Relaxed structures from a DFT study of Sr on Al's site in Al4Sb3As (P-43m)

They can include metastable forms and reference structures, such as a clean host or a free molecule. Learned potentials proposed many of the starting structures, and made any amorphous part.

A periodic cell (Al47As12Sb36Sr, atomic moments summing to 0.5 μB), relaxed in r2SCAN+rVV10:
96
Lattice="6.0351 12.0703 6.0351 6.0351 6.0351 -12.0703 -6.0351 12.0703 -6.0351" pbc="T T T"
Sb -0.006 15.163 -15.131
Al 1.409 16.621 -13.41
Sb 3.027 9.081 -12.059
As -0.009 12.1 -12.086
As -0.015 18.145 -12.057
Sb 3.036 15.041 -12.013
Sb 3.017 21.164 -12.04
Al 4.646 10.584 -10.575
Al 1.45 13.47 -10.593
Al -1.437 16.663 -10.617
Al 4.604 16.67 -10.605
Al 1.464 19.564 -10.609
Al 4.599 22.726 -10.599
Sb 3.031 6.064 -9.065
Sb 0.003 9.089 -9.067
Sb 0.014 15.074 -9.079
Sb 6.03 15.075 -9.051
Sb 6.126 9.044 -9.04
Sb 3.042 12.044 -9.045
Sb -3.024 12.1 -9.044
Sb 3.03 18.112 -9.047
Sb 0.008 21.132 -9.047
Sb 6.051 21.15 -9.042
Sb 3.023 24.172 -9.039
Al 4.604 7.557 -7.508
Al 1.454 10.631 -7.475
Al 7.454 10.636 -7.469
Al 4.582 13.513 -7.471
Al -1.471 13.592 -7.467
Al 1.456 16.636 -7.507
Al 7.468 16.66 -7.489
Al 4.6 19.571 -7.485
Al 1.457 22.706 -7.478
Al 7.49 22.719 -7.47
Al 4.588 25.647 -7.487
As 0.014 12.111 -6.05
Sb 8.951 14.99 -6.061
As 0.026 18.086 -6.074
Sb 3.007 3.053 -6.036
As -0.012 6.065 -6.048
Sb 2.994 9.042 -6.024
Sb -3.057 9.127 -6.043
As 5.997 12.051 -6.012
Sb -3.003 15.083 -5.951
Sb 3.024 15.098 -6.028
As 6.037 18.117 -6.035
Sb 3.03 21.137 -6.038
Al 10.476 16.596 -4.675
Al 1.471 19.51 -4.653
Al 1.482 7.436 -4.59
Al -1.339 10.585 -4.625
Al 4.565 10.602 -4.579
Al 1.462 13.529 -4.572
Al 7.42 13.476 -4.567
Al -1.434 16.671 -4.618
Al 4.596 16.672 -4.581
Al 7.485 19.572 -4.595
Al 4.577 22.729 -4.592
Sr -4.521 12.719 -4.535
Sb -0.021 21.025 -3.122
Sb 0.016 3.047 -3.013
Sb 3.03 6.01 -2.997
Sb -3.015 6.058 -3.02
Sb 0.06 9.006 -3.003
Sb 3.024 12.078 -3.006
Sb 0.029 15.128 -3.018
Sb 6.036 15.103 -3.008
Sb -3.012 18.083 -3.013
Sb 3.035 18.136 -3.014
Sb -2.499 11.673 -2.497
Al 1.367 22.631 -1.599
Al 4.601 7.477 -1.453
Al 7.483 16.694 -1.461
Al -1.457 19.542 -1.461
Al 4.587 19.612 -1.451
Al 1.496 4.552 -1.393
Al -1.429 7.463 -1.432
Al 1.468 10.633 -1.432
Al 4.589 13.536 -1.438
Al 1.473 16.69 -1.44
Al -1.296 13.63 -1.294
As 0.015 6.018 0.014
Sb 3.022 9.039 -0.004
As 6.039 12.082 -0.001
Sb 3.03 15.114 0.011
As 0.009 18.128 0.006
As 0.079 12.082 0.076
Al 4.586 10.625 1.432
Al 7.479 13.537 1.446
Al 4.604 16.683 1.449
Al 1.458 7.469 1.458
Al 1.476 13.553 1.473
Al 1.454 19.582 1.451
Sb 2.978 12.056 2.975
Al 4.492 13.559 4.488
As 5.634 11.751 5.628

A periodic cell (Al47As12Sb36Sr, charge -1), relaxed in r2SCAN+rVV10:
96
Lattice="6.0351 12.0703 6.0351 6.0351 6.0351 -12.0703 -6.0351 12.0703 -6.0351" pbc="T T T"
Sb 0.01 15.1 -15.102
Sb 3.127 18.095 -14.975
Al 1.499 16.657 -13.519
Sb 3.036 9.034 -12.07
Sb 3.028 15.042 -12.081
As 0.01 18.101 -12.098
Sb 3.029 21.129 -12.066
Al 1.461 13.479 -10.66
Al -1.429 16.652 -10.654
Al 4.621 10.584 -10.578
Al 4.589 16.637 -10.648
Al 1.452 19.548 -10.646
Al 4.588 22.698 -10.623
Sb 2.999 12.043 -9.071
Sb 0.02 15.048 -9.122
Sb 6.021 15.054 -9.069
Sb 3.03 18.095 -9.079
Sb 0.005 21.114 -9.069
Sb 6.043 21.114 -9.071
Sb 3.016 24.139 -9.055
Sb 6.096 9.062 -9.025
Sb -3.032 12.069 -9.029
Al 4.611 7.522 -7.514
Al 1.432 10.623 -7.483
Al 7.469 10.622 -7.471
Al 4.568 13.489 -7.499
Al -1.435 13.57 -7.486
Al 1.461 16.612 -7.548
Al 7.472 16.626 -7.504
Al 4.597 19.547 -7.508
Al 1.451 22.684 -7.495
Al 7.493 22.671 -7.489
Al 4.593 25.598 -7.499
As 11.461 17.489 -6.636
Sb 2.982 9.018 -6.056
As 0.056 18.086 -6.117
As 6.032 18.084 -6.055
Sb 3.047 21.131 -6.056
As 6.029 24.12 -6.061
Sb -3.027 9.071 -6.035
As 5.976 12.019 -6.034
As -0.015 12.067 -6.037
Sb 8.929 14.949 -6.045
Sb 3.017 15.072 -6.049
Sb -2.863 15.227 -6.049
Sb 3.013 27.146 -6.042
Sr -4.823 13.098 -5.061
Al 1.497 19.487 -4.694
Al 1.441 7.45 -4.617
Al 4.544 10.577 -4.599
Al 7.389 13.43 -4.58
Al 1.44 13.513 -4.598
Al 10.482 16.513 -4.625
Al 4.589 16.642 -4.599
Al -1.358 16.723 -4.59
Al 7.482 19.535 -4.611
Al 4.588 22.702 -4.581
Al -1.441 10.628 -4.539
Sb -0.011 20.975 -3.164
Sb 3.026 6.024 -3.068
Sb 0.017 2.996 -2.997
Sb 0.011 9 -3.04
Sb 3.009 12.056 -3.026
Sb 0.028 15.096 -3.013
Sb 6.026 15.074 -3.016
Sb -3.018 18.081 -3.026
Sb 3.033 18.102 -3.03
Sb 9.065 18.102 -3.033
Sb 6.04 21.109 -3.031
Al 1.394 22.534 -1.602
Al -1.43 7.451 -1.453
Al 4.594 7.463 -1.483
Al 1.437 10.599 -1.473
Al 4.577 13.507 -1.454
Al 1.469 16.664 -1.453
Al 7.488 16.653 -1.467
Al -1.462 19.534 -1.467
Al 1.509 4.585 -1.448
Al -1.403 13.532 -1.417
Al 4.581 19.563 -1.45
As 0.009 5.996 -0.003
Sb 3.013 9.021 -0.034
As 0.002 12.044 -0.02
As 6.032 12.053 -0.012
Sb 3.026 15.08 -0.001
As 0.003 18.101 -0.009
As 6.021 18.079 -0.02
Al 1.45 7.458 1.433
Al 4.576 10.595 1.416
Al 1.4 13.511 1.381
Al 7.477 13.503 1.44
Al 1.447 19.552 1.437
Al 4.598 16.638 1.457
Sb 2.918 12.038 2.903
Sb 3.017 18.093 3.009
Al 4.458 13.475 4.456

A periodic cell (Al47As12Sb36Sr, charge -1), relaxed in r2SCAN+rVV10:
96
Lattice="6.0351 12.0703 6.0351 6.0351 6.0351 -12.0703 -6.0351 12.0703 -6.0351" pbc="T T T"
Sb 0.018 15.111 -15.086
Sb 3.147 18.086 -14.954
Al 1.503 16.664 -13.5
Sb 3.048 9.045 -12.053
Sb -3.011 15.088 -12.065
Sb 3.038 15.058 -12.062
As 0.015 18.113 -12.081
Sb 3.039 21.142 -12.048
Al 4.619 10.615 -10.565
Al 1.469 13.499 -10.641
Al -1.424 16.665 -10.637
Al 4.599 16.653 -10.63
Al 1.46 19.56 -10.631
Al 4.599 22.71 -10.606
Sb 3.047 6.042 -9.052
Sb 3.002 12.065 -9.051
Sb 0.03 15.069 -9.104
Sb 6.031 15.07 -9.053
Sb 3.038 18.11 -9.063
Sb 0.012 21.126 -9.056
Sb 6.054 21.128 -9.052
Sb 0.01 9.055 -9.049
Sb 6.07 9.137 -8.952
Sb -3.02 12.083 -9.016
Sb 3.024 24.15 -9.039
Al 4.609 7.537 -7.482
Al 1.44 10.636 -7.469
Al 4.577 13.508 -7.48
Al -1.424 13.581 -7.477
Al 1.468 16.633 -7.526
Al 7.479 16.643 -7.487
Al 4.608 19.559 -7.491
Al 1.457 22.696 -7.481
Al 7.505 22.685 -7.472
Al 4.603 25.606 -7.484
Al 7.491 10.669 -7.427
As 11.534 17.557 -6.564
Sb -2.849 15.247 -6.053
As 0.066 18.11 -6.093
Sb 2.986 9.04 -6.032
Sb -3.017 9.08 -6.021
As -0.007 12.081 -6.024
As 5.987 12.055 -6.001
Sb 8.944 14.972 -6.031
Sb 3.025 15.09 -6.033
As 6.045 18.102 -6.035
Sb 3.059 21.147 -6.043
As 6.042 24.135 -6.043
Sr -4.819 13.195 -4.964
Al 1.507 19.514 -4.672
Al 1.447 7.471 -4.596
Al 4.555 10.598 -4.58
Al 1.448 13.527 -4.585
Al 7.405 13.463 -4.554
Al 10.502 16.532 -4.615
Al -1.35 16.736 -4.577
Al 4.597 16.66 -4.585
Al 7.494 19.552 -4.586
Al 4.598 22.719 -4.567
Al -1.429 10.633 -4.533
Sb 3.032 6.041 -3.053
Sb 0.002 21.001 -3.136
Sb 0.023 3.008 -2.985
Sb -3.009 6.036 -3.013
Sb 0.02 9.02 -3.017
Sb 3.015 12.073 -3.009
Sb 0.035 15.107 -3
Sb 6.033 15.097 -2.996
Sb -3.006 18.102 -3.013
Sb 3.039 18.115 -3.016
Al 1.409 22.56 -1.576
Al 4.603 7.475 -1.469
Al 1.448 10.615 -1.452
Al -1.451 19.55 -1.451
Al 1.51 4.602 -1.439
Al -1.425 7.468 -1.439
Al -1.394 13.543 -1.402
Al 4.586 13.52 -1.439
Al 1.475 16.675 -1.439
Al 7.498 16.672 -1.447
Al 4.589 19.574 -1.436
As 0.016 6.014 0.011
Sb 3.026 9.034 -0.016
As 0.014 12.062 0.002
As 6.041 12.067 0.003
Sb 3.035 15.094 0.013
As 0.011 18.113 0.005
As 6.032 18.098 -0.001
Al 1.458 7.476 1.447
Al 4.589 10.608 1.433
Al 1.416 13.526 1.404
Al 7.488 13.517 1.454
Al 4.607 16.652 1.469
Al 1.455 19.564 1.451
Sb 2.934 12.049 2.925
Al 4.477 13.482 4.477

A periodic cell (Al23As6Sb18Sr, charge -1), relaxed in r2SCAN+rVV10 with forces of up to 0.23 eV/Å left:
48
Lattice="-6.0351 -6.0351 6.0351 -6.0351 6.0351 6.0351 -6.0351 0 -12.0703" pbc="T T T"
Sb -8.988 -0.005 -9.086
Al -7.528 1.631 -7.476
Al -10.512 -1.48 -7.403
As -12.041 0.035 -6.057
As -6.064 0.018 -6.15
Sb -9.121 3.093 -5.978
Sb -9.27 -3.158 -5.786
Al -7.568 -1.462 -4.702
Al -4.606 1.417 -4.696
Al -10.668 1.487 -4.551
Sr -11.405 -5.352 -3.976
Sb -3.045 0.011 -3.142
Sb -9.022 0.056 -3.05
Sb -6.065 -2.934 -3.046
Sb -15.07 0.105 -2.989
Sb -12.111 3.099 -3.025
Sb -12.134 -2.661 -2.839
Al -4.582 -1.411 -1.52
Al -7.442 1.479 -1.496
Al -10.579 -1.261 -1.352
Al -10.493 4.567 -1.425
Al -13.597 1.61 -1.329
As -6.029 -0.009 -0.058
Sb -9.046 -2.982 -0.017
Sb -9.035 2.947 0.036
As -12.066 0.126 0.058
Al -7.478 -1.426 1.429
Al -4.556 1.377 1.383
Al -7.463 4.558 1.426
Al -13.43 -1.443 1.451
Al -10.63 1.479 1.538
Sb -5.991 2.936 2.914
Sb -11.979 -3.039 2.977
Sb -6.008 -2.934 3.016
Sb -9.038 -0.006 3.031
Sb -14.762 -0.081 3.21
Al -7.546 -4.555 4.44
Al -10.582 -1.464 4.607
Al -7.441 1.449 4.553
Al -13.392 1.506 4.675
As -6.352 5.745 5.582
Sb -9.184 2.902 5.932
Sb -9.001 -3.022 6.056
As -12.023 -0.02 6.082
Al -7.627 4.458 7.289
Al -7.497 -1.334 7.492
Al -10.667 1.438 7.538
Al -10.619 -1.493 10.48

A periodic cell (Al23As6Sb18Sr, charge +2, net moment 1 μB), relaxed in HSE06:
48
Lattice="-6.0351 -6.0351 6.0351 -6.0351 6.0351 6.0351 -6.0351 0 -12.0703" pbc="T T T"
Sb -8.881 -0.143 -8.86
Al -7.289 1.577 -7.544
Sb -8.655 -2.214 -6.761
Sb -8.997 3.033 -6.119
As -5.921 0.167 -6.015
Sr -9.851 -4.77 -5.268
Al -10.505 1.441 -4.657
Al -7.403 -1.211 -4.612
Al -13.493 -1.527 -4.422
Sb -11.802 -3.117 -3.189
Sb -11.926 3.066 -3.165
Sb -6.144 -3.02 -3.098
Sb -9.072 0.009 -2.992
Sb -3.084 -0.041 -3.009
Sb -6.014 3.024 -2.954
Sb -15.125 -0.02 -2.916
Al -13.378 1.521 -1.661
Al -10.698 -1.457 -1.492
Al -4.695 -1.463 -1.479
Al -7.522 1.469 -1.433
Al -10.696 4.555 -1.344
Sb -9.072 -2.944 -0.005
As -6.106 -0.039 0.005
As -12.112 0.077 -0.015
Sb -9.084 2.985 0.061
Al -13.456 -1.498 1.417
Al -10.532 -4.505 1.49
Al -7.552 -1.426 1.487
Al -4.701 1.339 1.484
Al -10.643 1.414 1.51
Al -7.512 4.557 1.493
Sb -6.173 -3.067 3.038
Sb -6.098 2.912 3.038
Sb -9.119 -0.05 3.107
Sb -14.803 -0.277 3.387
Al -7.584 -4.672 4.624
Al -7.619 1.475 4.644
Al -4.701 4.497 4.575
Al -10.635 -1.503 4.739
Al -5.028 -1.403 4.677
Al -13.437 1.504 4.733
As -6.202 5.883 5.938
Sb -9.221 3.001 6.058
Sb -9.047 -3.116 6.199
As -12.057 -0.014 6.163
As -6.198 0.101 6.169
Al -7.525 4.487 7.398
Al -10.637 1.427 7.591

A periodic cell (Al23As6Sb18Sr, charge +1, net moment 2 μB), relaxed in HSE06 with forces of up to 0.10 eV/Å left:
48
Lattice="-6.0351 -6.0351 6.0351 -6.0351 6.0351 6.0351 -6.0351 0 -12.0703" pbc="T T T"
Al -7.533 1.355 -7.403
Sb -8.565 -2.641 -6.404
As -5.92 0.051 -6.065
As -12.054 -0.029 -6.029
Sb -9.053 3.021 -5.997
Sr -11.084 -4.061 -5.11
Al -10.599 1.413 -4.587
Al -7.293 -1.337 -4.533
Sb -3.112 -0.067 -3.127
Sb -9.034 -0.028 -3.03
Sb -12.023 3.01 -3.04
Sb -6.053 3.026 -3.012
Sb -12.368 -2.67 -2.576
Al -13.397 1.336 -1.497
Al -7.468 1.425 -1.453
Al -10.537 4.645 -1.541
Al -4.581 -1.491 -1.45
Al -10.515 -1.35 -1.279
Sb -9.06 3.007 -0.061
Sb -8.963 -3.033 0.018
As -6.024 -0.048 -0.02
As -12.043 0.029 0.114
Al -10.613 -4.505 1.427
Al -4.593 1.419 1.372
Al -7.501 4.531 1.412
Al -7.441 -1.464 1.486
Al -13.579 -1.387 1.533
Al -10.582 1.503 1.481
Sb -2.986 -0.003 2.941
Sb -15.201 0.198 2.89
Sb -6.059 2.914 2.937
Sb -9.049 -0.029 3.011
Sb -6.043 -3.097 3.072
Sb -12.069 2.987 3.052
Al -7.581 -4.766 4.491
Al -4.596 -1.399 4.504
Al -4.63 4.429 4.52
Al -10.607 -1.474 4.584
Al -13.544 1.369 4.551
Al -7.493 1.41 4.575
As -6.279 5.682 5.799
Sb -8.999 -3.075 6.003
As -12.091 -0.057 6.026
Sb -9.124 2.901 6.027
Al -7.555 4.427 7.447
Al -7.547 -1.406 7.474
Al -10.685 1.388 7.473
Sb -9.111 -0.016 9.097

A periodic cell (Al23As6Sb18Sr, charge -1), relaxed in HSE06:
48
Lattice="-6.0351 -6.0351 6.0351 -6.0351 6.0351 6.0351 -6.0351 0 -12.0703" pbc="T T T"
Sb -9.016 0.062 -9.081
Al -10.526 -1.395 -7.454
Al -7.462 1.58 -7.51
As -6.027 0.08 -6.082
Sb -8.955 -2.871 -5.985
As -12.045 0.016 -6.012
Sb -9.052 3.068 -5.989
Sr -10.904 -5.027 -4.927
Al -4.592 1.489 -4.656
Al -7.415 -1.35 -4.581
Al -10.602 1.474 -4.575
Al -13.473 -1.406 -4.49
Sb -3.079 0.027 -3.107
Sb -6.029 -2.982 -3.001
Sb -9.026 0.042 -3
Sb -12.026 3.059 -3.021
Sb -11.987 -2.899 -2.946
Sb -15.067 0.054 -2.939
Al -4.546 -1.457 -1.461
Al -10.604 -1.357 -1.384
Al -7.468 1.488 -1.442
Al -13.49 1.568 -1.386
Al -10.564 4.615 -1.415
Sb -9.013 -2.955 0.021
As -6.025 -0.024 -0.043
Sb -9.069 2.99 0.042
As -12.068 0.06 0.063
Al -4.558 1.397 1.359
Al -13.492 -1.41 1.536
Al -7.447 -1.426 1.488
Al -10.614 1.455 1.517
Al -7.494 4.56 1.47
Sb -6.012 2.907 2.921
Sb -12.015 -3.017 3.027
Sb -5.99 -2.974 3.07
Sb -9.026 0.007 3.063
Sb -14.93 0.001 3.204
Al -7.579 -4.558 4.486
Al -4.594 4.472 4.473
Al -10.589 -1.447 4.624
Al -7.457 1.466 4.621
Al -13.436 1.488 4.682
As -6.628 5.464 5.446
Sb -9 -2.984 6.081
As -12.055 -0.031 6.101
Sb -9.15 2.913 6.067
Al -7.595 4.474 7.481
Al -10.664 1.394 7.562

A periodic cell (Al23As6Sb18Sr, net moment 1 μB), relaxed in HSE06 with forces of up to 0.13 eV/Å left:
48
Lattice="-6.0351 -6.0351 6.0351 -6.0351 6.0351 6.0351 -6.0351 0 -12.0703" pbc="T T T"
Al -7.5 1.605 -7.555
Al -10.579 -1.411 -7.459
As -6.101 0.101 -6.078
Sb -9.074 -2.96 -5.971
As -12.069 0.03 -6.032
Sb -9.111 3.105 -6.035
Al -4.591 1.456 -4.663
Al -7.51 -1.389 -4.631
Al -10.625 1.484 -4.595
Sr -10.526 -5.362 -4.526
Al -13.474 -1.435 -4.542
Sb -3.079 0.017 -3.106
Sb -12.075 3.099 -3.088
Sb -11.977 -2.975 -3.039
Sb -6.055 -2.963 -3.048
Sb -15.033 0.04 -2.972
Sb -9.059 0.047 -3.027
Al -10.653 -1.388 -1.463
Al -4.589 -1.43 -1.482
Al -7.497 1.48 -1.474
Al -13.528 1.601 -1.418
Al -10.706 4.577 -1.357
Al -7.314 -4.451 -1.264
As -6.049 0.007 -0.052
Sb -9.069 -2.943 0.002
As -12.063 0.094 -0.002
Sb -9.073 3.001 0.029
Al -13.413 -1.471 1.403
Al -1.591 -1.475 1.365
Al -7.468 -1.417 1.447
Al -4.581 1.42 1.373
Al -10.626 1.447 1.513
Al -7.489 4.586 1.456
Sb -6.043 2.938 2.928
Sb -12.009 -3.025 3.022
Sb -6.018 -2.956 3.026
Sb -9.037 0.006 3.04
Sb -3.023 0.052 2.998
Sb -14.542 -0.417 3.584
Al -4.657 4.556 4.442
Al -7.597 -4.508 4.458
Al -10.603 -1.421 4.623
Al -7.477 1.47 4.6
As -6.419 5.783 5.635
Sb -9.146 2.959 6.011
Sb -9.039 -2.981 6.053
As -12 0.004 6.148
Al -10.601 1.445 7.578

A periodic cell (Al23As6Sb18Sr, charge +3), relaxed in HSE06:
48
Lattice="-6.0351 -6.0351 6.0351 -6.0351 6.0351 6.0351 -6.0351 0 -12.0703" pbc="T T T"
Sb -8.897 -0.176 -8.816
Al -7.359 1.6 -7.509
Sb -8.763 -2.287 -6.706
Sb -9.034 3.078 -6.079
As -6.029 0.213 -5.915
Al -10.519 1.44 -4.657
Al -7.514 -1.236 -4.593
Al -13.507 -1.523 -4.445
Sb -11.861 -3.11 -3.155
Sb -12.026 3.005 -3.181
Sb -6.208 -3.06 -3.129
Sb -3.035 -0.1 -3.014
Sb -9.124 0.018 -2.956
Sb -15.134 -0.045 -2.929
Al -13.473 1.498 -1.623
Al -10.744 -1.466 -1.468
Al -4.7 -1.494 -1.508
Al -7.426 1.428 -1.516
Al -11.046 4.68 -1.429
Sb -8.911 3.21 -0.183
Sb -9.054 -2.96 -0.057
As -6.075 -0.047 -0.02
As -12.173 0.075 0.016
Sr -15.784 1.158 1.113
Al -7.542 -1.43 1.431
Al -4.675 1.367 1.438
Al -10.691 1.505 1.391
Al -10.429 -4.56 1.461
Al -13.416 -1.6 1.503
Al -7.385 4.612 1.492
Sb -11.902 -3.076 3.045
Sb -6.185 -3.057 3.001
Sb -9.095 0.054 2.967
Sb -6.058 2.906 3.036
Sb -14.755 -0.638 3.714
Al -7.559 -4.67 4.61
Al -7.607 1.488 4.618
Al -4.717 4.542 4.585
Al -10.583 -1.442 4.665
Al -5.078 -1.393 4.655
Al -13.421 1.418 4.782
Sb -9.184 3.034 6.029
As -6.134 5.972 5.976
Sb -9.032 -3.084 6.132
As -11.932 0.027 6.173
As -6.213 0.111 6.161
Al -7.518 4.554 7.371
Al -10.566 1.487 7.605

A periodic cell (Al23As6Sb18Sr, charge +1), relaxed in HSE06 with forces of up to 0.13 eV/Å left:
48
Lattice="-6.0351 -6.0351 6.0351 -6.0351 6.0351 6.0351 -6.0351 0 -12.0703" pbc="T T T"
Al -7.494 1.612 -7.557
Al -10.567 -1.433 -7.452
As -12.043 0.012 -6.024
As -6.137 0.115 -6.035
Sb -9.099 3.117 -6.027
Sb -9.097 -3.007 -5.946
Al -4.582 1.472 -4.666
Sr -10.525 -5.486 -4.583
Al -7.54 -1.411 -4.624
Al -10.613 1.487 -4.598
Al -13.423 -1.472 -4.535
Sb -11.924 -3.046 -3.061
Sb -6.07 -2.992 -3.054
Sb -3.101 -0.012 -3.112
Sb -12.095 3.087 -3.098
Sb -15.001 0.022 -2.989
Sb -9.072 0.035 -3.026
Al -4.599 -1.454 -1.478
Al -10.653 -1.419 -1.473
Al -7.473 1.454 -1.498
Al -13.54 1.595 -1.413
Al -10.801 4.611 -1.367
As -6.034 0.005 -0.053
Sb -9.049 -2.955 -0.007
As -12.05 0.091 -0.02
Sb -9.016 3.067 -0.039
Al -13.403 -1.462 1.41
Al -1.59 -1.457 1.363
Al -7.444 -1.429 1.431
Al -4.559 1.429 1.359
Al -10.628 1.476 1.471
Al -7.457 4.599 1.472
Sb -6.036 2.925 2.934
Sb -11.992 -3.008 3.039
Sb -5.998 -2.969 3.015
Sb -9.014 0.031 2.984
Sb -3.021 0.054 3.005
Sb -14.58 -0.462 3.629
Al -7.592 -4.51 4.436
Al -4.623 4.55 4.426
Al -10.563 -1.403 4.609
Al -7.447 1.439 4.602
Al -13.338 1.54 4.789
As -6.443 5.753 5.581
Sb -9.008 -2.977 6.038
Sb -9.116 2.949 5.983
As -11.954 -0.013 6.158
Al -10.564 1.449 7.574

A periodic cell (Al23As6Sb18Sr, charge +2, net moment 1 μB), relaxed in DD-RSH-CAM:
48
Lattice="-6.0351 -6.0351 6.0351 -6.0351 6.0351 6.0351 -6.0351 0 -12.0703" pbc="T T T"
Sb -8.888 -0.139 -8.86
Al -7.287 1.578 -7.55
Sb -8.652 -2.217 -6.759
Sb -8.996 3.033 -6.121
As -5.923 0.171 -6.015
Sr -9.84 -4.774 -5.274
Al -10.504 1.439 -4.659
Al -7.404 -1.211 -4.611
Al -13.489 -1.529 -4.419
Sb -11.79 -3.128 -3.2
Sb -11.926 3.066 -3.166
Sb -6.146 -3.022 -3.1
Sb -9.074 0.007 -2.99
Sb -3.083 -0.041 -3.009
Sb -15.124 -0.022 -2.913
Al -13.377 1.519 -1.658
Al -10.704 -1.46 -1.494
Al -4.698 -1.462 -1.48
Al -7.522 1.469 -1.434
Al -10.7 4.559 -1.345
Sb -9.072 -2.943 -0.008
As -6.106 -0.037 0.004
As -12.112 0.076 -0.014
Sb -9.084 2.986 0.06
Al -13.46 -1.494 1.417
Al -10.531 -4.505 1.488
Al -7.551 -1.425 1.485
Al -4.698 1.337 1.484
Al -10.644 1.412 1.509
Al -7.51 4.558 1.491
Sb -6.173 -3.067 3.037
Sb -6.097 2.911 3.038
Sb -12.049 -3.01 3.079
Sb -9.118 -0.05 3.108
Sb -14.811 -0.271 3.383
Al -7.582 -4.671 4.626
Al -7.618 1.476 4.647
Al -4.703 4.499 4.578
Al -10.636 -1.504 4.742
Al -5.028 -1.404 4.681
Al -13.438 1.501 4.732
As -6.201 5.886 5.945
Sb -9.224 3.003 6.058
Sb -9.044 -3.115 6.201
As -12.056 -0.012 6.164
As -6.2 0.101 6.171
Al -7.528 4.49 7.401
Al -10.636 1.425 7.593

A periodic cell (Al23As6Sb18Sr, charge +1, net moment 2 μB), relaxed in DD-RSH-CAM:
48
Lattice="-6.0351 -6.0351 6.0351 -6.0351 6.0351 6.0351 -6.0351 0 -12.0703" pbc="T T T"
Al -7.53 1.353 -7.404
Sb -8.565 -2.641 -6.404
As -5.918 0.051 -6.064
As -12.054 -0.029 -6.029
Sb -9.05 3.021 -5.995
Sr -11.088 -4.049 -5.115
Al -10.601 1.412 -4.588
Al -7.293 -1.337 -4.534
Sb -3.113 -0.067 -3.128
Sb -9.035 -0.03 -3.031
Sb -12.022 3.009 -3.037
Sb -6.055 3.027 -3.012
Sb -12.365 -2.673 -2.578
Al -13.397 1.334 -1.494
Al -7.468 1.423 -1.453
Al -10.536 4.649 -1.543
Al -4.582 -1.49 -1.448
Al -10.516 -1.351 -1.278
Sb -9.06 3.007 -0.062
Sb -8.96 -3.033 0.016
As -6.024 -0.049 -0.02
As -12.042 0.029 0.116
Al -10.613 -4.502 1.425
Al -4.593 1.42 1.37
Al -7.501 4.532 1.411
Al -7.439 -1.464 1.487
Al -13.58 -1.383 1.535
Al -10.583 1.505 1.481
Sb -2.988 -0.003 2.942
Sb -15.211 0.207 2.88
Sb -6.059 2.913 2.937
Sb -9.049 -0.028 3.011
Sb -6.043 -3.099 3.074
Sb -12.072 2.987 3.054
Al -7.579 -4.769 4.493
Al -4.597 -1.402 4.509
Al -13.546 1.365 4.549
Al -4.628 4.428 4.52
Al -10.607 -1.474 4.586
Al -7.492 1.409 4.577
As -6.277 5.68 5.802
Sb -8.996 -3.075 6.002
As -12.092 -0.058 6.025
Sb -9.125 2.901 6.027
Al -7.543 -1.409 7.475
Al -10.687 1.388 7.473
Al -7.555 4.427 7.45
Sb -9.111 -0.016 9.095

A periodic cell (Al23As6Sb18Sr, charge -1), relaxed in DD-RSH-CAM:
48
Lattice="-6.0351 -6.0351 6.0351 -6.0351 6.0351 6.0351 -6.0351 0 -12.0703" pbc="T T T"
Sb -9.015 0.064 -9.08
Al -10.525 -1.395 -7.451
Al -7.459 1.582 -7.512
As -6.028 0.081 -6.083
Sb -8.962 -2.876 -5.974
As -12.045 0.015 -6.012
Sb -9.051 3.067 -5.988
Sr -10.91 -5.037 -4.934
Al -4.593 1.488 -4.658
Al -7.414 -1.348 -4.582
Al -10.603 1.473 -4.576
Al -13.47 -1.406 -4.488
Sb -3.078 0.029 -3.106
Sb -6.029 -2.982 -3.002
Sb -11.976 -2.904 -2.953
Sb -9.027 0.041 -3
Sb -12.025 3.058 -3.02
Sb -15.065 0.056 -2.937
Al -4.545 -1.456 -1.46
Al -10.605 -1.357 -1.383
Al -7.467 1.488 -1.442
Al -13.491 1.57 -1.383
Al -10.565 4.617 -1.416
Sb -9.013 -2.954 0.021
As -6.026 -0.024 -0.045
Sb -9.071 2.99 0.043
As -12.069 0.06 0.063
Al -4.559 1.395 1.357
Al -13.493 -1.408 1.535
Al -7.446 -1.425 1.488
Al -10.615 1.453 1.517
Al -7.494 4.56 1.47
Sb -6.011 2.907 2.921
Sb -12.015 -3.016 3.026
Sb -5.987 -2.972 3.071
Sb -9.025 0.008 3.064
Sb -14.934 0.01 3.201
Al -7.577 -4.556 4.488
Al -4.592 4.474 4.475
Al -10.589 -1.447 4.626
Al -7.456 1.467 4.622
Al -13.435 1.488 4.684
As -6.636 5.456 5.439
Sb -8.999 -2.982 6.083
As -12.056 -0.032 6.101
Sb -9.149 2.913 6.068
Al -7.593 4.476 7.483
Al -10.664 1.392 7.562

A periodic cell (Al23As6Sb18Sr, net moment 1 μB), relaxed in DD-RSH-CAM with forces of up to 0.14 eV/Å left:
48
Lattice="-6.0351 -6.0351 6.0351 -6.0351 6.0351 6.0351 -6.0351 0 -12.0703" pbc="T T T"
Al -7.492 1.615 -7.557
Al -10.575 -1.413 -7.45
As -6.107 0.101 -6.08
As -12.068 0.03 -6.029
Sb -9.11 3.11 -6.032
Sb -9.091 -2.975 -5.947
Al -4.599 1.457 -4.664
Sr -10.545 -5.42 -4.552
Al -7.512 -1.389 -4.63
Al -10.624 1.485 -4.594
Al -13.464 -1.439 -4.537
Sb -11.953 -2.993 -3.058
Sb -6.049 -2.96 -3.051
Sb -3.079 0.022 -3.107
Sb -12.074 3.104 -3.085
Sb -15.021 0.041 -2.968
Sb -9.058 0.05 -3.024
Al -10.654 -1.391 -1.466
Al -4.587 -1.427 -1.482
Al -7.495 1.485 -1.472
Al -13.528 1.61 -1.407
Al -10.699 4.589 -1.36
Al -7.309 -4.439 -1.258
As -6.049 0.008 -0.053
Sb -9.071 -2.939 0.007
As -12.064 0.092 -0.006
Sb -9.074 3.005 0.027
Al -13.416 -1.461 1.412
Al -1.598 -1.477 1.371
Al -7.466 -1.414 1.449
Al -4.579 1.415 1.373
Al -10.624 1.444 1.509
Al -7.491 4.587 1.455
Sb -6.044 2.935 2.925
Sb -12.009 -3.021 3.023
Sb -6.01 -2.953 3.026
Sb -9.034 0.008 3.042
Sb -3.021 0.055 3.007
Sb -14.546 -0.39 3.581
Al -4.65 4.552 4.434
Al -7.598 -4.495 4.456
Al -10.605 -1.419 4.624
Al -7.474 1.471 4.604
As -6.452 5.754 5.602
Sb -9.151 2.955 6.011
Sb -9.039 -2.978 6.059
As -12.002 0.003 6.148
Al -10.6 1.437 7.581
